{"formula": "ordered Zr₀.₅Ti₀.₅Si₀.₇₅Ge₀.₂₅Te", "sg": "Pm, #6", "xc": "PET-MAD-S 1.6 (machine-learned potential)", "remark": "doubtful: it relaxed to a cell whose proportions differ from the given one's by over 8%", "volume per atom [Å^3/atom]": 22.0}
{"formula": "ErAlB₂O₆", "sg": "R3̄, #148", "xc": "MGGAC", "remark": "doubtful", "hole conductivity effective mass (directional harmonic mean) [m0]": 2.312}
{"formula": "ZrSiC2", "sg": "P3m1", "xc": "r²SCAN", "unit-cell edge length a [Å]": 3.356, "lattice parameter c [Å]": 27.45, "ρ_calc [g/cm^3]": 4.446, "mean distance to the closest neighbouring atom [Å]": 1.966}
{"formula": "Ti4RuAu", "sg": "P4/mmm", "case": "+3.6% uniaxial strain along [001]", "xc": "SCAN", "mean density of states in a window of roughly ±0.2 eV centred on E_F [states/eV per atom]": 0.531, "uniaxial stress σ (positive in tension) [GPa]": 4.267}
{"formula": "MgCoIrSn", "sg": "F4̄3m, #216", "case": "under biaxial strain of +1.5% in the (110) plane", "xc": "GGA-PBEsol", "theoretical band gap E_g [eV]": 0.00}
{"formula": "MnGa₂PO₈", "sg": "Cmmm, #65", "xc": "GGA-PBEsol", "volume per atom [Å^3/atom]": 9.1}
{"formula": "ordered Al₀.₅Ga₀.₅N", "sg": "P3m1, #156", "case": "-2.4% uniaxial strain parallel to [112̄0]", "xc": "HSE06", "theoretical band gap E_g [eV]": 3.73}
{"formula": "Nb₃Mo₂Cu", "sg": "P4/mmm, #123", "xc": "HSE06", "E_form [eV per atom]": -0.02}